| crystal | system | theory | remark | energy of the parent bulk crystal relative to the bulk monoclinic (P21/c) phase [meV per cation] |
|---|---|---|---|---|
| free-standing (100) slab of tetragonal (P42/nmc) HfO2 with 6 cation layers | indexed with a = 3.6 Å, b = 3.6 Å, c = 5.2 Å, no adsorbates | r2SCAN on r2SCAN+rVV10 geometries | not checked against measurements | 147.5 |